transition-state theory on ωB97M-V//r2SCAN+rVV10 predicts that the reaction [CHO2]* + Mo(CO)6 → [CHO2]Mo(CO)5* + CO at a full inhibitor layer of HCOOH (bound by HCOOH + OH* → CHO2* + H2O; 4.1 per nm²) on a-SiO$_2$ with an OH site density of 4.1 sites/nm² (A = 1.45 nm², P = 10 Pa) (remark: not checked against measurements; from a constrained structure, not a true saddle; one patch of a glass that a learned potential made; the slab has a lower form; with estimated vibrations) has a base-10 logarithm of the per-site net rate in s⁻¹ at 150 °C, assuming no competing reactions of -9.6, a base-10 logarithm of the per-site net rate in s⁻¹ at 250 °C, assuming no competing reactions of -7.7 and a base-10 logarithm of the per-site net rate in s⁻¹ at 350 °C, assuming no competing reactions of -6.4.
r2SCAN+rVV10//rev-vdW-DF2 gives N2H4 adsorbed on Ru(0001) precovered with 2.5 acac per nm² (1.59 nm² cell, acac: acetylacetonate) (remark: the same calculation in rev-vdW-DF2 missed its lab check on clean surfaces) an adsorbate binding energy (negative = attractive) of -2.40 eV.
r2SCAN predicts that the 24 Zn atoms in InGaZnO$_4$ (amorphous, quench rate = 270 K/ps) (defect-free, melt-quenched sample 3) (remark: not checked against measurements; a learned potential made the glass) has a site-to-site standard deviation of the initial-state zinc 1s core-level shift of 0.37 eV, a most negative initial-state Zn 1s XPS chemical shift from the mean binding energy of -0.76 eV and a maximum initial-state Zn 1s binding-energy shift relative to the mean over these atoms of 0.82 eV.
r2SCAN+rVV10 predicts that a free-standing (010) film of 4 cation layers cut from polar orthorhombic (Pca21) HfO2 (polar axis c, bare) (remark: not checked against measurements; it may have no barrier to the lower form; only metastable) has a mid-film polar off-centering as a proportion of bulk, measured along the bulk off-centering direction of 115 %, a magnitude of the in-plane cation off-centering relative to the anions at the slab center of 0.329 Å and a magnitude of the out-of-plane cation–anion polar displacement at the film center of 0.000 Å.